4H-SiC [P63mc], Nb on C's site, 4H polytype, quasi-cubic (k) C site, charge +2, 1 unpaired electron, Nb relaxed off the site, no free-carrier scattering, averaged over directions by r²SCAN + T-matrix and Boltzmann transport (remark: this method missed its lab check on dopants that give free carriers; the defect's scattering is probably a little low; leaves out scattering by the defect's spin or reorientation; rough, as it's largely extrapolated to long waves) → κ$_{L}$ at 300 K with 1 × 10²¹ defects/cm³ 50.2 W/(m K)